Simulation summary

Q: What does PBE0@PBE give for a tetragonal Ge5Si(100) slab (space group I-4m2, no. 119) (6.1 Å layer with hydrogen surface passivation)?
A: The calculated lowest direct band-gap energy E_dir is 2.787 eV.

Q: What does HSE06@PBE give for a trigonal AlGa2As3(11-20) slab (space group P3m1, no. 156) (film thickness 8.0 Å)?
A: The calculated lowest direct band-gap energy E_dir is 2.120 eV.

Q: What does PBE+D3 give for a trigonal Ga2AlP3(11-20) slab (space group P3m1, no. 156) (film thickness 5.8 Å)?
A: The calculated lowest direct band-gap energy E_dir is 0.601 eV.

Measurements on bulk MgO (magnesia, Fm-3m) find a band gap of 7.8 eV.
Task: estimate the HSE06@PBE result for a MgO(110) slab (film thickness 9.0 Å).
Answer: calculated lowest direct band-gap energy E_dir 3.622 eV